According to RPBE on r2SCAN geometries, vacancy-mediated migration of K in Al3Ni2 (P-3m1, trigonal) (substitutional on the Al site, paired with an Al vacancy, chemical potentials limited by the elemental phases or spontaneous vacancy formation, competing compounds neglected) (remark: the same calculation in r2SCAN missed its lab check; an upper bound; diffusion in real samples may be far faster) has an Ea for diffusion, equilibrium cv, Ni-rich of 1.67 eV and an Ea for diffusion, equilibrium cv, Al-rich of 2.66 eV.